crystal & space group & theory & formation energy from the elements [eV atom⁻¹] \\
\hline
Ga4Pt4Rb & I4/m, #87 & r²SCAN & -0.56 \\
Tc2NbGe & Fm-3m, #225 & r²SCAN & -0.32 \\
Hf2NbPb & P4/mmm & r²SCAN & -0.12 \\
Fe2MnGe & Fm-3m & r²SCAN & 0.01 \\
HoTeI & Pmmn, #59 & r2SCAN+D4 & -1.65 \\
GaLuO3 & P63cm, #185 & r2SCAN+rVV10 & -3.05 \\
HfSe2S & P21/m, #11 & HSE06+D3 & -1.30 \\
Ti5Rh6In & P2/m & r2SCAN+rVV10 & -0.79 \\
BeNd2SrO5 & Pna21, #33 & r²SCAN & -3.37 \\
Mg3Al4Mo(HPO4)4(PO4)4·8H2O & P1, #1 & PBE0 & -2.00 \\
CdMgS2 & R-3m, #166 & r2SCAN+rVV10 & -1.20 \\
Ac5GaTe4 & I4/m & r²SCAN & -1.59 \\
BiS2 & C2/m, #12 & r2SCAN+rVV10 & -0.37 \\
CuMn6GeN2 & P4/mmm, #123 & r²SCAN & -0.35 \\
Al2CaTe4 & P4/nbm, #125 & HSEsol & -0.93 \\
Co2UGe2 & I4/mmm, #139 & r²SCAN & -0.41 \\